Simulation summary

MgZnSiO4 (space group I212121), In substituting for Zn, 1 in 4 by PW91 (remark: doubtful: the k-mesh, or the interpolation on it, may be too coarse) => net spin magnetisation per cell 0.420 μB, maximum site-projected spin moment 0.161 μB
lithium fluoride (LiF) (space group Fm-3m), (001)-oriented surface, 13.7 Å film by PBE+D3(BJ) => conduction band minimum below the vacuum level 0.60 eV; vs expt.: LiF (Fm-3m): electron affinity 1 eV (nanostructure, 15 nm nanocrystalline film on Si(001), not epitaxial, (e)
Cu2AgNaBa2O4 (space group P-1), neutral Ba vacancy, 30-atom cell, from the pure elements by DFT-PBE => E_form 4.91 eV
CdI2-type iron(II) bromide, ultrathin sheet, 2 layers by rev-vdW-DF2 => E_vac − EF 5.42 eV
Bi2Sb4Te9 (space group Cm), ultrathin sheet, 2 layers by PBEsol+D3(BJ) => ionization potential (IP) 4.96 eV
Pt3PdSi4 (space group Pm), under +1% of biaxial strain in the (010) plane (on the ordered crystal's own axes) by PBEsol+SOC => electronic DOS in a window of about ±0.4 eV centered on the Fermi energy 0.260 states/eV per atom
NbNiO4 (space group P2/c), (001)-oriented surface, 7.5 Å film by r2SCAN+rVV10 => maximum site-projected spin moment 0.889 μB
Ti4Ca3BaO12 (space group Im-3m) by PBEsol+U => effective mass of electrons 0.60 m0